First-principles data

Crystal & Symmetry & Case & Functional & Remark & Result \\
\hline
tetragonal YAl$_2$GaN$_4$ & I4/mmm, #139 & - & PBEsol & - & CBM effective mass 0.22 m_e \\
Si4CGe3 & Amm2 & - & PBEsol & - & a-axis length 3.713 Å; b lattice parameter 7.472 Å; lattice parameter c 10.53 Å; D$_{calc}$ 3.892 g/cc; mean NN distance 2.165 Å; shortest Ge–neighbor distance in the first coordination shell 2.301 Å \\
rhombohedral Ba$_2$Zr$_2$Ti$_3$O$_{12}$ & R$\bar{3}$, #148 & +1.5% uniaxial strain along [11-20] & rigid-ion Morse (force field) & - & elastic strain energy 1.237 meV atom⁻¹; stress along the uniaxial loading direction (positive for tension) 1.903 GPa \\
monoclinic SnGeSiN$_4$ & P2$_1$/m, #11 & -3% biaxial strain in the (001) plane & LDA & - & volume 12 Å³/atom \\
monoclinic SiCl$_3$ & C2/m, #12 & - & SevenNet-l3i5+D3(BJ) (machine-learned potential) & without LO-TO splitting & highest Γ-point phonon frequency 570 1/cm \\
trigonal SnPb$_2$SeTe$_2$ & P$\bar{3}$m1, #164 & +1.2% uniaxial strain along [11-20] & PBEsol & - & elastic strain energy 0.731 meV atom⁻¹; stress along the uniaxial loading direction (positive for tension) 0.638 GPa \\
tetragonal Ba$_2$TiRuO$_6$ & P4/mmm, #123 & -3% biaxial strain in the (001) plane & PBEsol & - & electronic DOS in a window of about ±0.2 eV centered on the Fermi energy 0.332 states/eV per atom; largest local magnetic moment (spin contribution) 0.001 μB; average of the two in-plane principal stresses (tension taken as positive) -13.37 GPa \\
trigonal TaMo$_3$S$_4$Se$_4$ & P3m1, #156 & - & PBE+D3(BJ) & - & formation energy from the elements -0.9 eV/atom \\